DFT (r2SCAN) gives a neutral Ge vacancy in TiSiGe [Fdd2] (36-atom cell) a mean outward shift of the defect site's first shell of neighbours of -0.044 Å and a largest shift of a host atom of 0.148 Å.
GAM gives La4PtSeS2 [P2/m] a density of states within about 0.4 eV of the Fermi level of 1.197 states/eV per atom.